DFT results

According to DD-r2SCAN, a substitutional yttrium impurity at the hafnium site in m-hafnium dioxide (spin magnetic moments of 2 and 1 μB in charge states +1 and 0, respectively) (remark: the same atoms are lower as another defect; from an extrapolated curve; such values missed their lab check) has a ΔE_rel at q = +1, initial geometry q = 0 of 1.22 eV and a Huang–Rhys factor in charge state +1, starting from the geometry of charge state 0 of 41.